Within HSE06 hybrid DFT, LuTaSe4 [P2/c] (at 2 GPa) is found to have a calculated smallest valence-to-conduction band gap at the same k-point of 1.228 eV.
SrLa2S2F4 [I4/mmm] was studied in PBEsol+D3, where its mean atomic volume equals 17.5 Å3/atom.
Within DFT-LDA, LuHBrI [P3m1] (remark: doubtful: it includes the strain energy of another functional's geometry) is found to have a total energy with respect to the P-3m1 configuration with 10% unlike-atom pairs of 0.053 meV/atom.
Within rVV10, NbW2S6 [Cm] is found to have a heat of formation of -0.99 eV/atom.
MgTaCo4Ga2 [P4/mmm] was studied in OFR2, where its magnetic moment per atom equals 0.17 μB per atom.
Within DFT (PBEsol), CaYIr2Ga [Imm2] is found to have a heat of formation of -0.68 eV/atom.
Ti5Al11 [P4mm] (+2.4% uniaxial strain along [110]) was studied in HSEsol, where its calculated VBM–CBM gap equals 0.00 eV.
211 MAX phase Nb2AlC (+1.2% shear strain between [1-100] and [11-20]) was studied in PET-OMat-S (machine-learned potential), where its E(ε) − E(0) equals 0.664 meV/atom and its shear stress equals 1.214 GPa.
Within r2SCAN meta-GGA, AgBi [P6_3/mmc] is found to have a density of 10.26 g/cm³, an average nearest-neighbor distance ⟨dNN⟩ of 2.910 Å, a lattice parameter along the a axis of 4.580 Å, a unit-cell parameter c of 5.644 Å and an avg. NN distance at the Ag site (8 neighbors) of 2.953 Å.
Ti2MnAu2CoAl2 [P-4m2] was studied in r2SCAN meta-GGA (remark: doubtful: it includes the strain energy of another functional's geometry), where its heat of formation equals -0.34 eV/atom.
Within r2SCAN meta-GGA, ZrHf4Co [P4/mmm] (+1.2% uniaxial strain along [001]) is found to have a mean atomic volume of 20.1 Å3/atom.
MoSi2-type Ti2Pd [I4/mmm] (+0.75% shear strain between [100] and [001]) was studied in LDA (VWN), where its density of states N(E) averaged over approximately EF ± 0.2 eV equals 0.658 states/eV per atom and its mean carrier speed at the Fermi energy equals 4.047 10⁵ m/s.
Zr3NiO [Cmcm] (+1% uniaxial strain along [100], other dimensions held) was studied in r2SCAN meta-GGA, where its calculated VBM–CBM gap equals 0.00 eV.
Within DFT-LDA, Pt3PdS8 [R-3m] is found to have a calculated VBM–CBM gap of 0.35 eV.
CdHg2Zn2Se5 [R3m] (R3m order with 25% unlike pairs) was studied in r2SCAN meta-GGA, where its total energy with respect to the R3m configuration with 0% unlike-atom pairs equals -1.113 meV/atom.
Within r2SCAN+D3(BJ), ScSiSe3 [R-3] (+4.5% biaxial strain in the (0001) plane, other dimensions held) is found to have a calculated VBM–CBM gap of 1.57 eV.